First-principles data

[PBE+D3] ordered Ge₀.₅Si₀.₅C (P-6m2, hexagonal), uniaxial strain ε = -3% along [1-100]: energy relative to the unstrained cell = 18.07 meV/atom, uniaxial stress, positive in tension = -12.11 GPa